First-principles data

formula & symmetry & method & remark & result \\
\hline
Hf2RuAu & P4/mmm & r2SCAN & - & formation energy -0.62 eV per atom \\
Cr4RhIr3 & Pmma & r2SCAN & - & mean Bader charge (Cr) 0.91 e; mean Bader charge (Rh) -0.63 e; mean Bader charge (Ir) -1.01 e \\
FeRhO4 & P2_1/c & r2SCAN+U & metallic, and in good metals electrons carry most of the heat & bulk over shear modulus 2.24; longitudinal sound speed 7.18 km/s; transverse sound speed 3.79 km/s; mean sound speed 4.24 km/s; Debye temperature 581 K; minimum lattice thermal conductivity 1.7 W/(m K) \\
MgPd7Te2 & I4/mmm & r2SCAN & - & volume 17.9 Å³ per atom \\
CsRhTe2 & R-3m & r2SCAN+rVV10 & - & mean Bader charge (Cs) 0.71 e; mean Bader charge (Rh) -0.08 e; mean Bader charge (Te) -0.31 e \\
Y6Ru2In & Immm & r2SCAN & - & electrons per atom (filled shells, Y 4d) 1.9; band centre from the Fermi level (filled shells, Y 4d) -1.57 eV; electrons per atom (filled shells, Ru 4d) 7.6; band centre from the Fermi level (filled shells, Ru 4d) -1.98 eV; electrons per atom (filled shells, In 5s) 1.2; band centre from the Fermi level (filled shells, In 5s) -5.73 eV \\
V5Cr4Mn & P4/mmm & r2SCAN & - & states at the Fermi level per eV per atom of its element (V 3d) 0.82; states at the Fermi level per eV per atom of its element (Cr 3d) 0.57; states at the Fermi level per eV per atom of its element (Mn 3d) 0.35 \\
S2Cl2 (disulphur dichloride) & Fdd2 & r2SCAN+rVV10 & - & elastic constant (C44) 8.5 GPa; elastic constant (C55) 6.5 GPa; elastic constant (C66) 5.1 GPa \\